Computed values

Si(110) with a single hydrogen atom chemisorbed on each first-layer silicon atom, etch step (*Si)(*SiH)2Si• + COF2(g) → (*Si)(*SiH)2SiF + COF(g) (the dangling bond taking F from COF2), 1.25 nm² cell by HSE06-D3(BJ)//r2SCAN+rVV10 (remark: its k-points omit Γ, so the gap may be too wide) → lowest unoccupied energy level of the slab relative to vacuum after the reaction step and removal of any gaseous product -3.18 eV
gas-phase reaction RuO(OH)2F2 + H2O → RuO(OH)3F + HF by ωB97M-V//ωB97X-D3(BJ) (remark: this method missed its lab check on activation energies) → singlet TS enthalpy relative to isolated reactants (T = 298 K) 19.9 kJ mol⁻¹
bond-breaking step RuOF4* → RuF4* + O* on fluorine-precovered ruthenium (0001), 11.8 F nm⁻², 1.02 nm² cell by optB88-vdW//rev-vdW-DF2 (remark: the same calculation in rev-vdW-DF2 missed its lab check on clean surfaces' barriers) → activation energy from the adsorbed reactant 1.29 eV, TS energy vs. gas-phase reactant 0.92 eV
a shorted capacitor of polar (Pca21) HfO2 (001) between Ti-ended TiN(111) electrodes, 8 cation planes thick, rock-salt TiN strained to fit the film, abrupt single-domain model, polarization counted from cubic fluorite, with 1/2 O removed and 1/2 F added for each outermost cation at its top interface, polarized toward the top interface by TASK on r2SCAN+rVV10 geometries (remark: the same calculation in HSE06 missed its lab check) → φBn at the interface where P points from the electrode into the film 1.47 eV, EC − EF at the interface that the polarisation points towards 1.28 eV, EF − EV at the interface that the polarisation points away from 4.36 eV, hole SBH at the interface on the head side of the polarization vector 4.55 eV
atomic O adsorbed on Si/Ti-terminated C54-TiSi2(131) (axes a < b < c) by rev-vdW-DF2 → net Bader charge of the adsorbate -1.45 e, adsorption-induced work function shift Δφ for a surface area of 1.11 nm² per adsorbate 0.04 eV, ω_max of the adsorbate (harmonic) 567 1/cm
the aqueous equilibrium [WOCl(OH)2(H2O)2] ⇌ [WOCl(OH)3(H2O)]⁻ + H⁺ by ωB97M-V/SMD//B3LYP-D4 with no outer waters and a literature proton hydration energy (remark: this method missed its lab check; the method's mean absolute error on like measurements is 4.1 log units) → −log Ka at 25 °C 0.8, standard Gibbs free energy of reaction at 25 °C 4.7 kJ mol⁻¹
Ar segregated at the Σ9 (221)[1-10] symmetric tilt grain boundary in bcc Mo, one solute atom per 0.89 nm² by DFT-PBEsol (remark: only its sign in r2SCAN was checked against measurements) → effect of solute on work of separation, per solute atom, Rice-Wang (positive = cohesion-enhancing, negative = embrittling), ground-state solute site on either fracture surface -5.62 eV
gas-phase ligand exchange Ir(hfac)(CO)2 + Si2H6 → IrH(CO)2 + CF3C(O)CHC(CF3)OSiH2SiH3, hfac: hexafluoroacetylacetonate by PW6B95-D3(BJ)//ωB97X-D3(BJ) (remark: not checked against measurements; DFT didn't confirm the whole path; part of the path wasn't followed, so the barrier may be higher) → 298 K enthalpy of the transition structure for elementary step 1 of 2 on the singlet PES relative to infinitely separated reactants 59.1 kJ mol⁻¹